Relaxed structures from a DFT study of As on B's site next to Be on B's site in BAs (F-43m)

They can include metastable forms, forms that only their symmetry keeps from distorting, and reference structures, such as a clean host or a free molecule. Many lattices were held, and may come from another functional. Learned potentials proposed many of the starting structures, and made any amorphous part.

A supercell with the defect (109 As, 106 B and 1 Be atoms, charge +1), relaxed in r2SCAN:
216
Lattice="0 14.3535 0 -14.3535 0 0 0 0 14.3535" pbc="T T T"
B -7.177 2.396 0
B -2.436 2.435 0.015
B -4.798 4.799 0.005
B 0.001 4.795 0
B -7.176 7.174 -0.001
B -2.391 7.179 0.003
B -9.55 9.55 0.002
B -7.177 11.957 0
As -0.027 14.339 0.014
B -9.558 14.35 0.003
As -8.366 1.198 1.199
As -3.621 1.208 1.2
As -10.736 3.616 1.206
As -5.988 3.596 1.199
As -1.196 3.605 1.198
As -13.156 5.987 1.198
As -8.363 5.981 1.199
As -3.592 5.984 1.198
As -10.749 8.355 1.2
As -5.988 8.363 1.2
As -1.196 8.372 1.2
As -13.117 10.713 1.153
As -3.621 10.731 1.207
As -8.369 10.76 1.198
As -10.749 13.155 1.199
As -5.988 13.154 1.199
As -1.414 13.005 1.348
As -12.997 1.346 1.357
B -7.177 0 2.396
B -2.461 0.032 2.424
B -9.548 2.405 2.4
B -4.798 2.406 2.396
B -0.015 2.432 2.436
B -11.958 4.795 2.396
B -7.175 4.788 2.395
B -2.397 4.79 2.398
B -9.558 7.169 2.392
B -4.795 7.167 2.398
B 0 7.179 2.395
B -11.939 9.548 2.379
B -2.413 9.542 2.411
B -7.178 9.565 2.395
Be -14.313 11.912 2.441
B -9.563 11.955 2.398
B -4.798 11.956 2.398
B -11.893 0.003 2.455
As -10.719 1.219 3.618
As -5.986 1.198 3.593
As -1.196 1.19 3.606
As -13.149 3.617 3.619
As -8.364 3.599 3.594
As -3.591 3.59 3.591
As -10.76 5.985 3.594
As -5.985 5.978 3.591
As -1.197 5.985 3.592
As -13.158 8.375 3.589
As -8.373 8.371 3.591
As -3.606 8.356 3.592
As -1.244 10.706 3.647
As -10.768 10.765 3.589
As -5.987 10.758 3.596
As -3.621 13.146 3.623
As -13.117 13.201 3.64
As -8.369 13.156 3.593
B -14.336 0.018 4.812
B -4.801 0.004 4.8
B -11.954 2.399 4.798
B -7.175 2.396 4.789
B -2.395 2.396 4.787
B -9.566 4.788 4.787
B -4.786 4.786 4.787
B -0.005 4.8 4.8
B -11.962 7.181 4.784
B -7.177 7.176 4.786
B -2.397 7.174 4.79
B -0.013 9.543 4.811
B -9.57 9.57 4.783
B -4.789 9.564 4.789
B -2.413 11.942 4.811
B -11.939 11.974 4.805
B -7.178 11.958 4.789
B -9.55 14.351 4.803
As -13.157 1.212 6
As -8.364 1.199 5.989
As -3.59 1.195 5.984
As -10.759 3.596 5.987
As -5.98 3.59 5.982
As -1.197 3.591 5.985
As -13.156 5.987 5.987
As -8.372 5.983 5.983
As -3.591 5.98 5.983
As -10.765 8.374 5.98
As -5.984 8.37 5.983
As -1.196 8.355 5.998
As -13.158 10.764 5.978
As -8.373 10.762 5.983
As -3.606 10.761 5.998
As -10.749 13.154 5.998
As -5.989 13.154 5.99
As -1.196 13.153 5.981
B -11.955 0.003 7.179
B -7.176 0.001 7.179
B -14.35 2.405 7.186
B -9.565 2.396 7.178
B -4.785 2.394 7.176
B -11.958 4.789 7.177
B -7.176 4.787 7.177
B -2.395 4.787 7.176
B -9.568 7.179 7.175
B -4.786 7.176 7.177
B -0.002 7.169 7.184
B -11.962 9.57 7.173
B -7.177 9.567 7.177
B -2.397 9.564 7.179
B -9.558 11.961 7.185
B -4.795 11.955 7.186
B 0 11.958 7.175
B -2.391 14.35 7.175
As -10.761 1.198 8.371
As -5.985 1.198 8.367
As -1.197 1.198 8.367
As -13.156 3.596 8.373
As -8.371 3.591 8.372
As -3.593 3.592 8.369
As -10.762 5.982 8.371
As -5.982 5.982 8.372
As -1.198 5.982 8.371
As -13.156 8.366 8.366
As -8.372 8.371 8.37
As -3.591 8.371 8.374
As -10.76 10.759 8.368
As -5.985 10.762 8.376
As -1.197 10.761 8.368
As -13.155 13.155 8.366
As -8.363 13.154 8.372
As -3.592 13.155 8.369
B -9.554 0.006 9.556
B 0.001 0 9.558
B -11.954 2.399 9.564
B -7.176 2.395 9.566
B -2.395 2.396 9.558
B -14.347 4.799 9.555
B -9.566 4.787 9.566
B -4.786 4.786 9.567
B -11.958 7.176 9.564
B -7.176 7.177 9.567
B -2.395 7.177 9.567
B -9.566 9.567 9.565
B -4.786 9.566 9.568
B -0.005 9.554 9.554
B -11.958 11.957 9.558
B -7.175 11.958 9.566
B -2.397 11.955 9.563
B -4.798 14.348 9.554
As -13.156 1.197 10.747
As -3.617 1.203 10.735
As -1.203 3.619 10.734
As -13.149 10.734 10.736
As -10.736 13.147 10.737
As -1.196 13.156 10.749
As -8.369 1.197 10.763
As -10.762 3.59 10.763
As -5.984 3.593 10.76
As -13.156 5.981 10.757
As -8.371 5.981 10.763
As -3.593 5.985 10.761
As -10.759 8.367 10.758
As -5.98 8.371 10.763
As -1.197 8.368 10.762
As -8.364 10.759 10.755
As -3.591 10.762 10.763
As -5.989 13.155 10.758
B -11.921 0.015 11.922
B -14.336 2.439 11.914
B -14.35 7.168 11.949
B -0.015 11.917 11.921
B -9.548 11.954 11.948
B -4.798 11.958 11.947
B -2.436 14.339 11.918
B -7.177 0 11.957
B -9.563 2.397 11.956
B -4.794 2.395 11.958
B -11.954 4.789 11.954
B -7.176 4.787 11.959
B -2.395 4.795 11.958
B -9.565 7.175 11.958
B -4.786 7.178 11.96
B -11.954 9.555 11.954
B -7.175 9.565 11.957
B -2.395 9.566 11.958
As -1.345 1.358 12.995
As -12.997 12.996 13.007
As -3.618 3.618 13.15
As -13.157 8.353 13.142
As -10.719 10.735 13.134
As -3.621 13.154 13.145
As -10.747 1.195 13.159
As -5.989 1.198 13.155
As -13.156 3.606 13.157
As -8.369 3.591 13.156
As -10.761 5.983 13.156
As -5.985 5.986 13.156
As -1.197 5.986 13.155
As -8.365 8.364 13.155
As -3.59 8.369 13.158
As -1.196 10.748 13.164
As -5.986 10.76 13.155
As -8.366 13.154 13.155
B -11.921 2.431 14.338
B -9.554 4.798 14.347
B -14.336 9.541 14.335
B -4.801 9.553 14.35
B -2.461 11.93 14.322
B -4.8 0.002 14.352
B -11.955 7.174 14.351
B -11.893 11.898 14.35
